PBEsol gives Li-In codoped zincblende ZnO with 16.7% and 16.7% of the cations replaced, respectively (fully relaxed, single Zn32Li8In8O48 SQS) (remark: not checked against measurements) an energy relative to the wurtzite phase of 4.4 meV per formula unit.

HSE06 on r²SCAN+rVV10 geometries predicts that NaCl-type Al0.75Sc0.25N with 8.33% Ca and 8.33% Ti substitution on the cation sublattice (fully relaxed, single Al28Sc12Ti4Ca4N48 SQS) (remark: the same calculation in r2SCAN+rVV10 missed its lab check) has an energy relative to the wurtzite phase of 127.3 meV per formula unit.

r²SCAN+rVV10 predicts that ZB ZnS containing 8.33% cadmium (cation basis) (fully relaxed, single Zn44Cd4S48 SQS) (remark: not checked against measurements) has an energy relative to the wurtzite phase of -5.3 meV per formula unit.

HSE06 on r²SCAN+rVV10 geometries predicts that Mn-doped layered hexagonal ZnO (25% of cation sites, layers held flat) (fully relaxed, single Zn36Mn12O48 SQS) (remark: not checked against measurements; an electronic state is unsure; a structure has almost no gap, so the k-mesh may be too coarse; sensitive to the k-mesh or electronic state) has an energy relative to the wurtzite phase of 102.8 meV per formula unit.

r²SCAN+rVV10 predicts that GaN in the flat-layer P6_3/mmc-type hexagonal structure (planarity imposed), with Li on 4.17% and Hf on 8.33% of cation sites (fully relaxed, single Ga42Hf4Li2N48 SQS) (remark: not checked against measurements) has an energy relative to the wurtzite phase of 367.3 meV per formula unit.

LDA predicts that NaCl-type AlN with 8.33% Ga and 8.33% Y substitution on the cation sublattice (fully relaxed, single Al40Ga4Y4N48 SQS) (remark: the same calculation in r2SCAN+rVV10 missed its lab check) has an energy relative to the wurtzite phase of 277.3 meV per formula unit.

r²SCAN gives GaN in the flat-layer P6_3/mmc-type hexagonal structure (planarity imposed), with Mg on 8.33% and Ge on 8.33% of cation sites (fully relaxed, single Ga40Mg4Ge4N48 SQS) (remark: not checked against measurements) an energy relative to the wurtzite phase of 441.9 meV per formula unit.

r²SCAN gives Zn/O co-substituted zinc-blende Al0.67Sc0.33N with cation-site Zn and anion-site O fractions of 8.33% and 8.33% respectively (fully relaxed, single Al28Sc16Zn4N44O4 SQS) (remark: not checked against measurements) an energy relative to the wurtzite phase of 103.6 meV per formula unit.

r²SCAN predicts that NaCl-type GaN with 4.17% Sr and 4.17% Zr substitution on the cation sublattice (fully relaxed, single Ga44Sr2Zr2N48 SQS) (remark: the same calculation in r2SCAN+rVV10 missed its lab check) has an energy relative to the wurtzite phase of 815.9 meV per formula unit.